Calculated properties

At the r²SCAN level, extra O atom at an interstitial site near the amorphous HfO2/amorphous InGa3Zn2O8 interface (d = 3.1 Å from interface 1 into a-HfO2, first shell: 1 Hf / 2 O (charge +2), 4 Hf (charge -2)) (remark: one site in one model; a metastable level in HSE06; the glass itself may hold the carrier; includes a wider rearrangement of the stack; the defect moves or rebonds away from this site; not converged with the cell's size; its depth differs with its charge; the same calculation in HSE06 missed its lab check) shows a (0/-1) charge transition level above the VBM of amorphous InGa3Zn2O8 of 1.27 eV and a (-1/-2) charge transition level above the VBM of amorphous InGa3Zn2O8 of 1.15 eV.